- zincblende AlP, -1% (110) biaxial strain: PET-OMat-S (machine-learned potential) volume per atom 20.6 Å³/atom
- BiGaGe$_2$Te$_5$ (P3m1, trigonal), P3m1-ordered, unlike-pair fraction 30%: MACE-MPA-0 (machine-learned potential) (remark: doubtful: it includes the strain energy of another functional's geometry) heat of formation -0.18 eV per atom
- Ni3CuAl4 (P4/mmm), +3% uniaxial strain along [001]: DFT (LDA) DOS near E$_F$ (about ±0.2 eV) 0.315 states/eV per atom
- GeSe$_2$Sn (Pmc2$_1$, orthorhombic), +1% (001) biaxial strain: GW (G0W0 from PBE) computed E$_g$ 0.96 eV